When a Ta-on-Cd substitution (TaCd) in hawleyite (cadmium sulphide) is calculated with DFT (r2SCAN), the Bader charge of the Ta atom (defect charge +3) is 2.16 e, the Bader charge of the Ta atom (defect charge +2) is 1.96 e and the Bader charge of the Ta atom (defect charge +1) is 1.70 e. When a Ta-on-Ga substitution (TaGa) in monoclinic GaAl7N8 (gallium aluminum nitride) (space group Cm, #8) (an ordered alloy) is calculated with DFT (r2SCAN), the Bader charge of the Ta atom (defect charge +2) is 2.55 e, the Bader charge of the Ta atom (defect charge +1) is 2.20 e, the Bader charge of the Ta atom (defect charge 0) is 1.81 e and the Bader charge of the Ta atom (defect charge -1) is 1.36 e. When the Ta interstitial (Ta_i) in alpha-silicon nitride (space group P31c, #159) is calculated with DFT (r2SCAN), the Bader charge of the Ta atom (defect charge +4) is 2.32 e, the Bader charge of the Ta atom (defect charge +3) is 1.93 e, the Bader charge of the Ta atom (defect charge +2) is 1.49 e, the Bader charge of the Ta atom (defect charge +1) is 1.08 e, the Bader charge of the Ta atom (defect charge -1) is 0.71 e and the Bader charge of the Ta atom (defect charge -2) is 1.08 e. When a Ta-on-Si substitution (TaSi) in sinoite (disilicon dinitride oxide) is calculated with DFT (r2SCAN) (remark: this charge state isn't settled), the Bader charge of the Ta atom (defect charge +1) is 2.71 e, the Bader charge of the Ta atom (defect charge 0) is 2.33 e, the Bader charge of the Ta atom (defect charge -2) is 2.05 e and the Bader charge of the Ta atom (defect charge -4) is 1.91 e. When Ta on Al's site in wurtzite AlN (space group P63mc) is calculated with DFT (r2SCAN), the Bader charge of the Ta atom (defect charge +2) is 2.56 e, the Bader charge of the Ta atom (defect charge +1) is 2.20 e, the Bader charge of the Ta atom (defect charge 0) is 1.80 e and the Bader charge of the Ta atom (defect charge -1) is 1.38 e. When the Ta interstitial (Ta_i) in α-calcium fluoride is calculated with DFT (r2SCAN) (remark: this charge state isn't settled), the Bader charge of the Ta atom (defect charge -1) is 0.05 e. We ran r2SCAN+rVV10 on the Ta interstitial (Ta_i) in tungstenite (tungsten disulfide) (space group P63/mmc, #194) and found that its Bader charge of the Ta atom (defect charge +2) is 1.56 e and its Bader charge of the Ta atom (defect charge -1) is 1.35 e. When the Ta interstitial (Ta_i) in zincblende aluminum phosphide (space group F-43m, #216) is calculated with DFT (r2SCAN), the Bader charge of the Ta atom (defect charge +3) is 1.10 e, the Bader charge of the Ta atom (defect charge +2) is 0.79 e, the Bader charge of the Ta atom (defect charge +1) is 0.45 e and the Bader charge of the Ta atom (defect charge 0) is 0.16 e. We ran DFT (r2SCAN) on the Ta interstitial (Ta_i) in zincblende gallium arsenide and found that its Bader charge of the Ta atom (defect charge +2) is 1.10 e, its Bader charge of the Ta atom (defect charge +1) is 0.97 e and its Bader charge of the Ta atom (defect charge 0) is 0.88 e.